Calculated properties

Calculations on double perovskite Cs2NaScBr6 with r2SCAN yield an E_f of -2.1 eV atom⁻¹. Calculations on cadmium indium sulfide in #121 (on the lattice of CdIn2Se4) with HSE06 yield a calculated smallest direct gap of 2.193 eV. When unstrained CdIn2S4 (spinel, Fd-3m) is measured, the smallest direct gap is 2.62 eV (300 K, allowed transition, optical).